formula; symmetry; case; functional; result
Hf6NiPd; Pm-3; -; r2SCAN; "shear modulus 21 GPa; Young's modulus 60 GPa"
Bi2NiO4; P4/ncc; -; r2SCAN; "density 8.80 g/cm³; energy above competing phases 15 meV/atom; cohesive energy 4.18 eV/atom"
Pd5Pb3; Pmma; (011) surface; r2SCAN; surface energy 0.82 J/m2
LiBaCuSiTe4; I-4; (211) surface; r2SCAN; surface energy 0.32 J/m2